Computed values

r²SCAN+rVV10 gives the band of the Si-N stretch of N bonded to two C and Si (mixed with the motion of the slab's own bonds; one mode per cell) at the reacting site after the step Si-H* + Hf(NEtMe)4 → Si-NEtMe* + HfH(NEtMe)3 on H-passivated Si(100)-2×1 surface made up of H–Si–Si–H dimers (1.2 nm² per periodic cell) (remark: not checked against measurements; this method's intensities are noisy on Si and Ge, and weak ones by twofold or more; the product may have lower forms) an IR band intensity per simulation cell (electric field along the surface normal) of 5.9 km/mol.
DFT (PBEsol) gives the band of the rock of CH3 bonded to Si (the highest in wavenumber of 3 such; 3 modes per cell) at the reacting site after the step O-H* + SiMe3(OEt) → O-SiMe3* + EtOH on amorphous SiO2 surface model (OH coverage = 4.1 nm⁻²) (1.5 nm² per periodic cell) (remark: not checked against measurements; one small patch, and a learned potential made the glass; the product may have lower forms; rough, from few k-points) an in-plane IR intensity per cell (x + y) of 370 km/mol.